Ba2SiTe4 (space group P21/m); r²SCAN+rVV10; calculated min. direct gap 1.44 eV